## α-cristobalite SiO2(101) slab bearing 4.9 single silanols (≡Si-OH) per square nanometer of surface, band of the bend of OH bonded to Zr (mixed with the motion of the slab's own bonds; torsion of OH bonded to Si; one mode per cell) at the reacting site before the step Zr-O-H* + HfCl4 → Zr-O-HfCl3* + HCl (earlier: ZrCl4 binds at O-H and loses Cl as HCl, then H2O replaces the grafted group's Cl with OH, releasing HCl (three times)), 1.6 nm² cell
r2SCAN+rVV10 results
remark: less sure, as it couples to atoms that were held
band composition (share of the assigned motion): 41 %